Computed values

HfN (Fm-3m, cubic), gold hopping between interstitial positions
functional: RPBE on r²SCAN geometries
remark: not checked against measurements
migration barrier in all three dimensions: 2.67 eV
dissolution energy of Au at the rate-limiting saddle point (reference: bulk gold): 12.49 eV
true interstitial energy above the ground-state configuration on a host lattice site: 2.60 eV
diffusion barrier between interstitial sites, excluding paths that rest on a host atom's site: 0.07 eV

third transition state in the aqueous cleavage of the Y-O bond of Y(OH)2(H2O)-OY(OH)2(H2O) (a cluster model of Y2O3) by HF with H3O⁺, 3 further explicit waters, etchant at 1 mol/L, its parts already together, a path on which the metal first binds the new group; at this point: Y-O breaks
functional: ωB97M-V/SMD//B3LYP-D4
Y(central)–O(leaving) Wiberg index: 0.13
partial charge on the central Y from IAO population analysis: 1.58 e
q_IAO(leaving O): -0.69 e

gaseous (tert-butylimido)tris(ethylmethylamido)tantalum (Ta(NtBu)(NEtMe)3), Ta atom (bonded to 4 N), free molecule
functional: PBEsol ΔSCF on r²SCAN+rVV10 geometries
remark: its lab check passed, but lacked some of these elements; its calibration, in a metal, may not carry over; less sure for a transition metal in a compound
EB(Ta 4f7/2) (E_vac = 0, calibrated to one experimental line): 28.55 eV

bare TiN(100), reaction Hf(NMe2)4 → Hf(NMe2)3* + NMe2* (Hf(NMe2)4 = tetrakis(dimethylamido)hafnium), 1.16 nm² cell, gas at 10 Pa
functional: transition-state theory on rev-vdW-DF2//r²SCAN+rVV10
remark: this method missed its lab check on sticking probabilities; crowded by its periodic images; the product can fall back, so it assumes a further step that takes 1 s; with estimated vibrations
log10 of the site-normalized net reaction rate in s⁻¹ at 150 °C, with competing channels neglected: -8.1
log10 of the site-normalized net reaction rate in s⁻¹ at 250 °C, with competing channels neglected: -6.9
log10 of the site-normalized net reaction rate in s⁻¹ at 350 °C, with competing channels neglected: -6.3
log10 of the site-normalized net reaction rate in s⁻¹ at 450 °C, with competing channels neglected: -8.1

diamond cubic Si (Fd-3m), interstitial vanadium (V, which isn't a vacancy), charge +2, spin 3/2, about Td symmetry, nucleus: Si with 4 Si at 2.34 to 2.35 Å, 4.82 Å from the atom with the most spin, mean of 4 alike
functional: DD-PBE0 on HSE06 geometries
site spin magnetisation (Voronoi-cell integration): 0.019 electrons

interstitial Mo in amorphous Si2N2O, in charge state +1, mean value across supercells
functional: r2SCAN meta-GGA
remark: a learned potential made the glass; the guest binds to a flaw of the glass in some cells
Bader charge of Mo at the start of migration: 1.44 e
total magnetization at the starting point of the migration path: 2.3 μB
dNN(Mo) in the initial state of migration: 1.92 angstrom
initial-state strain energy of the glass matrix for migration: 5.50 eV

AlMe2Cl adsorbed on fluorinated α-Al2O3(0001), with 15.3 bridging F per nm², molecular adsorption, coverage 0.73 nm⁻²
functional: r²SCAN+rVV10
remark: not checked against measurements
binding energy relative to ½ (Me2AlCl)2 in the gas phase (negative = more stable than the free molecule): 0.30 eV

reaction Ni(iPr-dad)2(g) + 2 SiH3N(CH3)2(g) → NiSi2(s) + 4 CH3C(CH2)NH2(g) + 2 CH3NCH2(g) + 2 C2H4(g) + 2 H2(g), iPr-dad: 1,4-diisopropyl-1,4-diazabutadiene
functional: RPBE//rev-vdW-DF2
remark: this method missed its lab check, putting depositions too far uphill
reaction energy (electronic): 1.36 eV
Gibbs reaction energy at 200 °C, all gases at 1 bar each: -4.45 eV
Gibbs reaction energy at 300 °C, all gases at 1 bar each: -5.58 eV
Gibbs reaction energy at 400 °C, all gases at 1 bar each: -6.70 eV

HCOOH on Cl/Rh(111) at an Cl precoverage of 6.0 atoms/nm², supercell area of 1.01 nm²
functional: r²SCAN+rVV10//rev-vdW-DF2
remark: the same calculation in rev-vdW-DF2 missed its lab check on clean surfaces; the slab's lower magnetic state isn't used
adsorption energy ΔE_ads (exothermic negative): -0.93 eV

reaction MoO2Cl2(g) + SiH4(g) → MoO2(SiH3)Cl(g) + HCl(g)
functional: transition-state theory with Eckart tunneling on CCSD(T)//ωB97X-D3(BJ)
remark: not checked against measurements; its basis overbinds saddles with such heavy atoms, so the barrier is probably too low
log₁₀[k∞(100 °C)/(cm³ molec⁻¹ s⁻¹)]: -35.8
log₁₀[k∞(200 °C)/(cm³ molec⁻¹ s⁻¹)]: -30.9
log₁₀[k∞(300 °C)/(cm³ molec⁻¹ s⁻¹)]: -27.6
log₁₀[k∞(400 °C)/(cm³ molec⁻¹ s⁻¹)]: -25.3

gaseous AlH(iPr)⁻, singlet, anion of: hydrido(isopropyl)aluminium
functional: ωB97X-D3(BJ)
r(Al-H) (center to ligand): 1.703 angstrom
r(Al-C) (center to ligand): 2.066 angstrom
angle C-Al-H: 94 °

one hafnium atom incorporated on the scandium sublattice of Al3Sc at 2.6 Å below the Al/Sc-terminated (111) face
functional: RPBE on rescaled rev-vdW-DF2 geometries
remark: the same calculation in rev-vdW-DF2 missed its lab check on pure metals
E_sub (Hf replacing Sc, solid Hf and Sc as references): 0.10 eV
segregation energy ΔE_seg referenced to a like site 4.9 Å beneath the surface (negative values favour this site): -0.01 eV

β-Si3N4(0001) (6.0 NH2/nm², 6.0 NH/nm²), C atom (in C2H9N2Si; bonded to 3 H and N; one of 2 alike) of the adsorbed product of the step N-SiH(NMe2)2* + NH3 → N-SiH(NH2)(NMe2)* + HNMe2 (earlier: SiH(NMe2)3 binds at N-H and loses NMe2 as HNMe2), areal coverage of 0.67 per square nanometer
functional: HSE06 ΔSCF on r²SCAN+rVV10 geometries
remark: its lab check passed, but had no case like this; the product may have lower forms
binding energy Eb of the carbon 1s level with respect to the vacuum level of the surface without adsorbates (calibrated to one measured line): 289.98 eV

hydroxylated m-HfO2(-111) with 2.3 terminal and 2.3 bridging OH groups per nm², band of the O-H stretch of OH bonded to Hf (one mode per cell) at the reacting site before the step OH* + EtSH → SEt* + H2O, 1.3 nm² surface cell
functional: DFT (PBEsol)
remark: not checked against measurements; rough, from few k-points
infrared intensity per cell, sum of the two in-plane polarizations: 9.7 km/mol

reaction in water in which HO2⁻ retains its O–O bond while cleaving the In–O bond of an In(OH)2(H2O)-OIn(OH)2(H2O) cluster used to model In2O3, 3 added explicit waters, c(etchant) = 1 mol/L, via initial addition of the new group to the metal
functional: PBE0-D3(BJ)/SMD//B3LYP-D4
remark: this method missed its lab check; no saddle was found, so a constrained structure stands in for it; includes the metal's uptake of water; the metal may hold too few waters; forms with a further bridge, which can be much lower, were left out
Gibbs free energy of the first transition state (In-O bond formation) relative to the separated reactants at 25 °C: -48.8 kJ/mol

Ti3SiC2 (P63/mmc, hexagonal), aluminum diffusion by exchange with a vacancy, substitutional on the Si site, paired with V_Si
functional: PBEsol on r²SCAN geometries
remark: not checked against measurements
solute–vacancy binding enthalpy at 0 K (positive when the pair is bound): -0.01 eV

amorphous InGaZnO_x (In/Ga/Zn molar ratio 1/1/2), O vacancy (charge +1; the missing O was bonded to 1 In, 1 Ga and 1 Zn; nearest metals Ga at 1.6 Å, In at 2.0 Å, Zn at 2.4 Å, Zn at 3.2 Å and Zn at 3.3 Å)
functional: HSE06 on r²SCAN geometries
remark: not checked against measurements; a learned potential made the glass; this form is never the stable one in HSE06
square root of the second central moment of the full EPR spectrum due to In, Ga and H hyperfine interactions: 103.9 mT
overall ESR hyperfine broadening from In, Ga and H nuclei (standard deviation σ, single dominant nucleus excluded): 71.1 mT
normalized participation ratio of the spin density (~160-atom cell): 0.038

gas-phase reaction e + RhOBr2 → RhOBr + Br⁺ + 2e
functional: CCSD(T)//ωB97X-D3(BJ)
remark: not checked against measurements; some of this molecule's thresholds have a large triples correction
minimum energy thermochemically required for the reaction at 0 K: 14.14 eV

interstitial H near the interface of HfO2/SiO2 on Si(110), 0.1 Å into the amorphous SiO2 from interface 3, the second interface of SiO2 with HfO2, bonded to 1 O at charge +1, bonded to 2 Hf at charge -1
functional: TASK
remark: one site in one model; one charge is only metastable; the same calculation in HSE06 missed its lab check
thermodynamic charge-state transition energy (+1/0) from the top of the silicon valence band: 2.18 eV
thermodynamic charge-state transition energy (0/-1) from the top of the silicon valence band: -0.68 eV

decomposition of adsorbed IrH(CO) to adsorbed IrH and adsorbed CO on the Ir(111) surface
functional: harmonic transition-state theory on RPBE//rev-vdW-DF2
log10 of the forward rate constant in s⁻¹ at 200 °C: 7.1
log10 of the forward rate constant in s⁻¹ at 300 °C: 8.1
log10 of the forward rate constant in s⁻¹ at 400 °C: 8.7
log10 kb (s⁻¹ per site, unit coverages) at 300 °C: 10.2

the reaction CCCCC* → CCCC* + C* on Si-terminated TaSi2(10-12)
functional: r²SCAN+rVV10//rev-vdW-DF2
remark: the same calculation in rev-vdW-DF2 missed its lab check; the surface itself rearranges
barrier height from the adsorbed reactant to the transition state: 1.32 eV

Si-Si bond cleavage in SiH2(OH)-SiF3 (a cluster model of silicon) by F⁻ in aqueous solution, associative pathway, 3 additional explicit waters, etchant concentration 1 mol/L
functional: PBE0-D3(BJ)/SMD//B3LYP-D4
remark: this method missed its lab check; no saddle was found, so a constrained structure stands in for it; in ωB97M-V/SMD it lies below a neighboring minimum, so is no barrier from that side
Gibbs energy of the third activated complex (Si-O bond forming) minus the summed Gibbs energies of the individual reactants at 25 °C: 15.5 kJ/mol

gas-phase dissociation SnH(NMe2)2⁻ → Sn(NMe2)2 + H⁻
functional: ωB97M-V//ωB97X-D3(BJ)
remark: not checked against measurements
dissociation energy (T = 0 K): 2.48 eV

the aqueous equilibrium [Fe(C3H4N2)(H2O)5]³⁺ + C3H4N2 ⇌ [Fe(C3H4N2)2(H2O)4]³⁺ + H2O, ligand, in any protonation state: pyrazole
functional: r²SCAN-D4/SMD//B3LYP-D4 with no outer waters
remark: the same calculation in ωB97M-V/SMD missed its lab check; the method's mean absolute error on like measurements is 8.8 log units
log10 of the association constant at 25 °C: 3.5